Calculated properties

[DFT (r2SCAN)] Mg6Pt2Au in P-3m1: formation energy = -0.60 eV/atom